formula; functional; result
NV⁻ center in 3C-SiC with two Sn cap atoms and C at the side site under (+2, −1.3, −2)% strain; PBE (216 sites); "zero-field splitting D 654.4 MHz; rhombic splitting E 275 MHz; contact coupling a of ¹³C at C1 48.6 MHz"
neutral VV center in 3C-SiC with a back Sn atom under (−0.2, −0.2, −0.2)% strain; PBE (216 sites); "zero-field splitting D 955.9 MHz; contact coupling a of ¹³C at C1 80.4 MHz; dipolar coupling b of ¹³C at C1 19.1 MHz"